* gaseous YCl2(OMe), name: dichloro(methoxo)yttrium: ωB97M-V//ωB97X-D3(BJ) energy change of the cation on relaxation from the neutral geometry -0.73 eV, energy change of the anion on relaxation from the neutral geometry -0.14 eV
* gaseous GeCl2(OMe2), name: dichloro(dimethyl ether)germanium: ωB97M-V//ωB97X-D3(BJ) energy change of the cation on relaxation from the neutral geometry -0.70 eV